| Formula | Space group | Case | Theory | Remark | Result |
|---|---|---|---|---|---|
| cubic carborundum | F-43m, cubic | fluorine interstitial at the Si-core 30-degree Shockley partial, Burgers vector 1/6⟨112⟩, line along ⟨110⟩, glide plane (111), core structure: glide set, with its core atoms paired along the line, one defect per 12.3 Å of line | HSE06 on r2SCAN geometries | the same calculation in r2SCAN missed its lab check in Si | defect–dislocation binding energy for q = +1, positive for attraction 3.60 eV |
| hexagonal zinc monoxide | P6_3mc, hexagonal | N_O at the perfect basal screw dislocation, Burgers vector 1/3⟨11-20⟩, line along ⟨11-20⟩, core structure: shuffle set, in the middle of a six-membered ring, one defect per 12.9 Å of line | r²SCAN | this method missed its lab check in Si | Eb to the dislocation (Eb > 0 attractive), EF − E_VBM = 0.01 eV 0.51 eV; Eb to the dislocation (Eb > 0 attractive), EF − E_VBM = 1.19 eV 0.14 eV |
| CdTe | F-43m | Na on Cd's site at the Cd core of the Frank partial of interstitial type, Burgers vector 1/3⟨111⟩, line along ⟨110⟩, fault plane (111), lowest core structure found, one defect per 18.5 Å of line | HSE06 on r2SCAN geometries | the same calculation in r2SCAN missed its lab check in Si; the core shifts or is rebuilt, so it depends on the defects' spacing; includes the potential of a charged line, which depends on the cell | Eb to the dislocation (Eb > 0 attractive), EF − E_VBM = 0.93 eV 1.39 eV; Eb to the dislocation (Eb > 0 attractive), EF − E_VBM = 1.49 eV 0.81 eV |
| cubic germanium | Fd-3m, cubic | Ag interstitial at the Lomer dislocation, Burgers vector 1/2⟨110⟩, line along ⟨110⟩, glide plane (001), core structure: 5/7 ring, one defect per 16.1 Å of line | r²SCAN | this method missed its lab check in Si; the clean dislocation would itself be charged; the crystal between the cell's cores is strongly sheared | defect–dislocation binding energy for q = +1, positive for attraction 1.15 eV |
| cubic columbium | Im-3m, cubic | substitutional Os (Nb site) at the 1/2⟨111⟩ dislocation of screw character, Burgers vector 1/2⟨111⟩, line along ⟨111⟩, one defect per 8.5 Å of line | RPBE on PBEsol geometries | the same calculation in r2SCAN missed its lab check in other metals; only the best place tried, as it's hardly bound or is repelled | Eb to the dislocation, positive if attractive -0.05 eV |
| GaAs | F-43m | Ti on Ga's site at the As core of the 30° Shockley partial, Burgers vector 1/6⟨112⟩, line along ⟨110⟩, glide plane (111), core structure: glide set, with its core atoms paired along the line, one defect per 16.0 Å of line | HSE06 on r2SCAN geometries | the same calculation in r2SCAN missed its lab check in Si | defect–dislocation binding energy for q = 0, positive for attraction 0.43 eV |
| Si | Fd-3m | S on Si's site at the perfect screw dislocation, Burgers vector 1/2⟨110⟩, line along ⟨110⟩, core structure: glide set, reconstructed with a double period, one defect per 15.4 Å of line | r²SCAN | this method missed its lab check; the clean core has a lower form, which was corrected for | Eb to the dislocation (Eb > 0 attractive), EF − E_VBM = 0.21 eV 1.21 eV; Eb to the dislocation (Eb > 0 attractive), EF − E_VBM = 0.57 eV 1.54 eV |
| cubic zinc monoselenide | F-43m, cubic | V_Se at an undissociated perfect screw dislocation, Burgers vector 1/2⟨110⟩, line along ⟨110⟩, lowest core structure found, one defect per 16.0 Å of line | r²SCAN | this method missed its lab check in Si; the core shifts or is rebuilt, so it depends on the defects' spacing | Eb to the dislocation (Eb > 0 attractive), EF − E_VBM = 0.12 eV 1.30 eV; Eb to the dislocation (Eb > 0 attractive), EF − E_VBM = 1.77 eV 1.48 eV |